Calculated properties

1. ordered Al<sub>0.75</sub>In<sub>0.25</sub>N [Amm2, orthorhombic]: r2SCAN+D3(BJ) cell volume per atom 12.0 Å³/atom
2. CdHg2Te3 [Cmc21]: Stillinger-Weber (force field) cell volume per atom 33.8 Å³/atom
3. AsLaSbY [R3m, rhombohedral]: PBEsol cell volume per atom 28.4 Å³/atom
4. TiNb2Ni3Cu3Al3 [Imm2]: MACE-MPA-0 (machine-learned potential) cell volume per atom 13.6 Å³/atom
5. ordered SrMg<sub>0.5</sub>Zn<sub>0.5</sub> [P4/mmm, tetragonal]: PET-OMat-S (machine-learned potential) cell volume per atom 33.1 Å³/atom
6. SrScPd2Al [I-4m2]: r2SCAN+D3(BJ)-ATM cell volume per atom 21.5 Å³/atom
7. ordered ZrIBr<sub>0.75</sub>Cl<sub>0.25</sub> [P1, triclinic]: HSE06+D3(BJ) cell volume per atom 27.3 Å³/atom
8. CsClF6 [R-3m]: PET-MAD-S 1.6 (machine-learned potential) cell volume per atom 17.5 Å³/atom
9. Ca3Au4Ge2 [C2/m]: PET-OMAD-S (machine-learned potential) cell volume per atom 21.3 Å³/atom
10. La<sub>2</sub>MgO<sub>6</sub>Si [I4/m, tetragonal]: r2SCAN cell volume per atom 11.0 Å³/atom
11. MgS<sub>2</sub>Se<sub>2</sub>Ta<sub>2</sub> [Pnnm, orthorhombic]: r2SCAN cell volume per atom 19.3 Å³/atom
12. ZrTe2 [R-3m]: LDA cell volume per atom 29.8 Å³/atom